NZr (Fm3̄m, #225), under (001)[110] shear, all other stress components relaxed
functional: r2SCAN
distance between the Zr-N neighbours that the load stretches most (at 17.5% shear strain): 2.346 Å
distance between the Zr-N neighbours that the load stretches most (at 21% shear strain): 2.374 Å
distance between the Zr-N neighbours that the load stretches most (at 24.5% shear strain): 2.410 Å
distance between the Zr-N neighbours that the load stretches most (at 28% shear strain): 2.454 Å
distance between the Zr-N neighbours that the load stretches most (at 31.5% shear strain): 2.508 Å
distance between the Zr-N neighbours that the load stretches most (at 35% shear strain): 2.575 Å